{"formula": "a-InGaZnO (In:Ga:Zn = 3:1:1)", "case": "O atom (neighbours Zn at 1.92 Å (which has 4 O), Zn at 1.94 Å (4 O), Zn at 1.96 Å (4 O), In at 2.17 Å (6 O); 2.98 Å from the defect) at an O vacancy (charge 0; the missing O was bonded to 2 In and 2 Zn; nearest metals In at 1.7 Å, Zn at 2.1 Å, In at 2.2 Å, Zn at 2.6 Å and Ga at 3.2 Å)", "xc": "HSE06 ΔSCF on r2SCAN geometries", "remark": "not checked against measurements; a learned potential made the glass", "ΔBE(O 1s) relative to the O mean in the defect-free film [eV]": 0.10}